Simulation summary

wurtzite GaN [P63mc], interstitial N, charge +1, spin 1, about Cs symmetry, nucleus: Ga with 4 N at 1.92 to 1.95 Å, 4.58 Å from the atom with the most spin, mean of 2 alike
functional: DFT-HSE06
nuclear quadrupole coupling constant (NQCC) of gallium-69: -6.86 MHz
electric field gradient asymmetry parameter: 0.32
site spin magnetisation (Voronoi-cell integration): 0.003 electrons
s contribution to the site's PAW-sphere spin magnetisation: 0.001 electrons
p contribution to the site's PAW-sphere spin magnetisation: 0.002 electrons
Nd↑ − Nd↓ in the atom's PAW sphere: 0.001 electrons

InGaZnO4 [P2/m, #10], Zn_{Ga}, Ga and Zn ordered in rows, charge +1, spin 1, about Cs symmetry, nucleus: Ga with 5 O at 1.85 to 2.15 Å, 1.93 Å from the atom with the most spin, mean of 2 alike
functional: PBEsol on HSE06 geometries
remark: the sign means little, as η is near 1
nuclear quadrupole coupling constant (NQCC) of gallium-69: 11.4 MHz